r2SCAN+rVV10 predicts that the band of the C-H stretch of CH bonded to two C and Hf (5 modes per cell) at the reacting site after the step N-H* + HfCp(NMe2)3 → N-Hf(C5H5)(NMe2)2* + HNMe2 on (0001) surface of β-Si3N4 bearing 6.0 NH2 and 6.0 NH per square nanometer (computational cell 1.5 nm² in area) (remark: the product may have lower forms) has an avg. bond length (stretching bonds) of 1.081 Å and a Cartesian interatomic force constant along the bond of 33.5 eV/Å².

r2SCAN+rVV10 gives the band of the symmetric B-H stretch of BH2 bonded to two Si (one mode per cell) at the reacting site after the step BH3(g) + H* → BH2* + H2(g) (at a surface Si atom) on Si(001)-(2×1):H surface (computational cell 2.4 nm² in area) (remark: the product may have lower forms) an avg. bond length (stretching bonds) of 1.206 Å and a Cartesian interatomic force constant along the bond of 20.1 eV/Å².